Calculated properties

Q: What does DFT-r2SCAN give for a (10-10) surface slab of Cu2MgSc (thickness ≈ 11 Å, indices referred to the ordered cell, Ag substituted for the outermost Cu)?
A: The work function is 3.90 eV.

Task: estimate the DFT-HSE06 result for substitutional zirconium on the hafnium site (site 2 of 2) in BaHf3N4 in No. 194 (1/18 substitution).
Answer: density of states within about 0.4 eV of the Fermi level 0.219 states/eV per atom

Q: What does rMS-RPBEl give for C4GeSi4Sn in No. 8 (remark: doubtful: it includes the strain energy of another functional's geometry)?
A: The energy of mixing from SnGeSi8 and SnGeC8 in the Cm structure is -311.9 meV/atom.

Q: What does DFT-PBEsol give for Co2PdSb4Ti8 in No. 5?
A: The density of states within about 0.4 eV of the Fermi level is 0.945 states/eV per atom.

Q: What does DFT-r2SCAN give for neutral antisite tungsten on the hafnium sublattice (site 2 of 3) in C4Hf3Si2W3 in No. 156 (cell size N_atoms = 48) (remark: doubtful: the cells may differ in a second way, such as a distortion that only some of them made, so their differences needn't come from the stated change)?
A: The density of states within about 0.4 eV of the Fermi level is 0.356 states/eV per atom.

Task: estimate the SevenNet-l3i5 (machine-learned potential) result for B2Cr3 in No. 127.
Answer: shear modulus (Hill average) 147.4 GPa, Young's modulus (Hill average) 380.1 GPa, elastic constant C11 493.1 GPa, elastic constant C12 216.5 GPa, elastic constant C13 231.7 GPa and elastic constant C33 375.0 GPa

Q: What does DFT-PBEsol give for a neutral hydrogen interstitial defect in InSe3Y4 in No. 139 (cell size N_atoms = 32)?
A: The density of states within about 0.4 eV of the Fermi level is 0.310 states/eV per atom.

Task: estimate the DFT-r2SCAN result for Ag substituting for Pd in PdAu4Al in Amm2 (1 in 6).
Answer: lattice constant a 4.142 Å, lattice constant b 4.000 Å, lattice constant c 12.01 Å, mean distance from the doped site to its 12 nearest neighbours 2.883 Å and change in volume per atom 0.590 %

Task: estimate the DFT-r2SCAN result for a neutral titanium-site vacancy in Mg6TiY in No. 123 (cell size N_atoms = 32).
Answer: density of states within about 0.4 eV of the Fermi level 0.582 states/eV per atom, spin polarisation near the Fermi level -1.68 %, net spin moment of the cell 8.311 μB and largest spin moment on one atom 1.914 μB

Task: estimate the revM06 result for GeSi in No. 186.
Answer: calculated widest gap near the Fermi level 2.097 eV and calculated gap between filled and empty levels 2.097 eV
As measured, Si0.5Ge0.5 (alloy, amorphous) has an optical gap of 1.45 eV (film, hydrogenated a-Si,Ge:H, about 50 at.% Ge, glow discharge, Tauc plot).

Q: What does rVV10 give for a sheet of ZrSnS4 in Pmc21 (1 layer)?
A: The formation energy is -0.95 eV/atom.

Q: What does GAM give for a neutral Zr vacancy (site 3 of 3) in HfZr3O8 in Cm (36-atom cell)?
A: The net spin moment of the cell is 1.992 μB and the largest spin moment on one atom is 0.624 μB.

Task: estimate the DFT-r2SCAN result for F6MoNa(001) in No. 225 (slab thickness = 8.3 Å).
Answer: largest spin moment on one atom 0.845 μB

Q: What does PBEsol+D3(BJ) give for Cl6LaNa3(11-20) in No. 148 (slab thickness = 7.0 Å) (remark: doubtful: it includes the strain energy of another functional's geometry)?
A: The surface energy is 0.28 J/m2.

Q: What does PET-MAD-S 1.6 (machine-learned potential) give for substitutional tungsten on the niobium site in CuNb2Ni9 in No. 123 (1/8 substitution)?
A: The substitution energy is 0.97 eV.

Task: estimate the HSEsol result for CaCu2Ga4Y(110) in No. 38 (slab thickness = 8.9 Å).
Answer: calculated band gap 0.00 eV